Simulation summary

BaRhWO6 [P312, #149]; PBEsol; ΔEf: -2.0 eV atom⁻¹